{"compound": "Zn4CdSe4Te", "space_group": "No. 160", "system": "under 1 GPa", "method": "r2SCANh+SOC", "calculated minimum vertical band gap [eV]": 0.496}
{"compound": "InAl2N3", "space_group": "P-3m1", "system": "-0.8% uniaxial strain along [11-20]", "method": "HSE12", "calculated minimum vertical band gap [eV]": 4.639}
{"compound": "barium metagermanate", "space_group": "No. 148", "system": "(11-20) in-plane biaxial strain of -0.5%", "method": "HSE06", "calculated minimum vertical band gap [eV]": 5.390}
{"compound": "Sc2Ba2O5", "space_group": "No. 123", "method": "r2SCAN+D3(BJ)", "calculated minimum vertical band gap [eV]": 1.924}
{"compound": "CdBa2O3", "space_group": "No. 15", "method": "HSE06", "calculated minimum vertical band gap [eV]": 3.479}
{"compound": "Mg4SSeTe2", "space_group": "No. 156", "method": "HSE06", "calculated minimum vertical band gap [eV]": 2.514}
{"compound": "Hg3Mg2SeTe4", "space_group": "No. 160", "system": "lattice parameters set to Mg2Hg3STe4 values", "method": "HSE06", "calculated minimum vertical band gap [eV]": 0.483}
{"compound": "Bi4As2Se3", "space_group": "No. 164", "method": "rVV10", "remark": "doubtful: the gap is so narrow that the bands may be crossed or inverted", "calculated minimum vertical band gap [eV]": 0.080}
{"compound": "Al2PAs", "space_group": "No. 156", "system": "uniaxial ε_[0001] = +3%, ε_⊥ = 0", "method": "PBEsol", "calculated minimum vertical band gap [eV]": 1.920}
{"compound": "SrAl4S7", "space_group": "C2/c", "system": "+2% uniaxial strain along [010], other dimensions held", "method": "PBEsol", "calculated minimum vertical band gap [eV]": 2.621}
{"compound": "CuAl3P2Se2", "space_group": "P-4m2", "method": "AM05", "calculated minimum vertical band gap [eV]": 0.970}
{"compound": "KAlSbH", "space_group": "R3m", "system": "-2% biaxial strain in the (0001) plane", "method": "r2SCAN+SOC", "calculated minimum vertical band gap [eV]": 2.411}
{"compound": "SrZrSi2O7", "space_group": "C2", "system": "+1% biaxial strain in the (001) plane", "method": "HSE06", "calculated minimum vertical band gap [eV]": 6.457}
{"compound": "YBa2AsO6", "space_group": "No. 225", "method": "DD-RSH-CAM", "calculated minimum vertical band gap [eV]": 6.742}
{"compound": "GaBNAs", "space_group": "No. 187", "system": "under 0.5 GPa", "method": "HSE06+D3(BJ)", "calculated minimum vertical band gap [eV]": 0.572}
{"compound": "AlGa2YAs4", "space_group": "No. 121", "method": "HSE06", "calculated minimum vertical band gap [eV]": 1.464, "G_H [GPa]": 20.55, "Young's modulus E in the Hill approximation [GPa]": 55.66, "C11 [GPa]": 84.79, "C12 [GPa]": 52.39, "C13 [GPa]": 52.74}
{"compound": "TlPtTiLi", "space_group": "No. 216", "method": "r2SCAN", "calculated minimum vertical band gap [eV]": 1.453}
{"compound": "CdLiNaSiS2Se2", "space_group": "No. 1", "method": "HISS", "calculated minimum vertical band gap [eV]": 3.634}
{"compound": "vacancy-ordered double perovskite rubidium hexabromostannate(IV)", "space_group": "No. 225", "system": "(001) in-plane biaxial strain of +2.25%", "method": "r2SCAN", "calculated minimum vertical band gap [eV]": 1.675}
{"compound": "SiSn", "space_group": "No. 187", "system": "under 1.5 GPa", "method": "r2SCAN+D3(BJ)", "calculated minimum vertical band gap [eV]": 0.477}
{"compound": "Ag2PdF6", "space_group": "No. 162", "method": "r2SCAN", "calculated minimum vertical band gap [eV]": 1.335}
{"compound": "SnCaSc2O6", "space_group": "No. 146", "method": "LAK", "calculated minimum vertical band gap [eV]": 4.620}
{"compound": "TiZrGe2O8", "space_group": "No. 71", "system": "under 2.5 GPa", "method": "DD-r2SCANH", "calculated minimum vertical band gap [eV]": 3.889}
{"compound": "RbNaLi2Te2", "space_group": "P4mm", "method": "DD-PBE0", "calculated minimum vertical band gap [eV]": 3.137}
{"compound": "KLiSO4", "space_group": "No. 82", "method": "HSE06", "calculated minimum vertical band gap [eV]": 7.148}
{"compound": "AlLaTe2", "space_group": "No. 6", "system": "uniaxial ε_[001] = -3.6%, ε_⊥ = 0", "method": "HSE06", "calculated minimum vertical band gap [eV]": 0.803, "strain energy [meV per atom]": 14.33, "uniaxial stress (tension positive) [GPa]": -4.620}
{"compound": "zinc(II) selenide", "space_group": "No. 194", "method": "rMGGAC", "calculated minimum vertical band gap [eV]": 2.215, "experiment": "ZnSe (cubic, F-43m): band gap = 2.67 eV (300 K)"}
{"compound": "KGeO6I", "space_group": "No. 149", "system": "uniaxial ε_[1-100] = +2.4%, ε_⊥ = 0", "method": "PBEsol0", "calculated minimum vertical band gap [eV]": 5.528, "strain energy [meV per atom]": 5.473, "uniaxial stress (tension positive) [GPa]": 5.026}
{"compound": "beta-Ga2O3", "space_group": "C2/m", "system": "-1% biaxial strain in the (001) plane", "method": "B3PW91", "calculated minimum vertical band gap [eV]": 4.567, "experiment": "unstrained Ga2O3 (β, C2/m): smallest direct gap = 4.9 eV (ARPES)"}
{"compound": "InRbF2Cl2", "space_group": "No. 123", "system": "lattice parameters set to CsInF2Cl2 values", "method": "HSE06", "calculated minimum vertical band gap [eV]": 4.895, "median ħω of optical transitions [eV]": 11.94}
{"compound": "In2S3", "space_group": "C2/m", "method": "MGGAC", "calculated minimum vertical band gap [eV]": 1.881, "experiment": "In2S3 (β, tetragonal, spinel type, I41/amd): smallest direct gap = 2.03 eV"}
{"compound": "Ba3SeO6", "space_group": "No. 148", "method": "HSE06", "calculated minimum vertical band gap [eV]": 4.590}